First-principles data

Calculations on a free-standing (100) film of 3 cation layers cut from tetragonal (P42/nmc) HfO2 (indexed on a 3.6 × 3.6 × 5.2 Å cell, bare) with one-shot HSE06 on r2SCAN+rVV10 orbitals and geometries (remark: not checked against measurements; the film left that phase as it relaxed, and what it became depends on the search; the k-mesh can miss a band edge) yield a surface ionization potential on the side where the vacuum level lies higher of 8.66 eV, an E_vac − E_VBM at the surface with the lower E_vac of 8.15 eV, an E_vac − E_CBM at the surface with the higher vacuum level of 2.74 eV, an electron affinity χ at the face with the lower vacuum level of 2.23 eV and a calculated band gap (counting any surface states) of 5.93 eV.
Calculations on a free-standing (100) film of 12 cation layers cut from tetragonal (P42/nmc) Hf0.5Zr0.5O2 (indexed on a 3.6 × 3.6 × 5.2 Å cell, Hf and Zr in alternate planes, bare) with one-shot HSE06 on r2SCAN+rVV10 orbitals and geometries (remark: not checked against measurements; the k-mesh can miss a band edge) yield a mean IE of the two faces of 6.65 eV, a depth of the conduction band minimum below the vacuum level, averaged over both faces of 1.48 eV and a calculated band gap (counting any surface states) of 5.17 eV.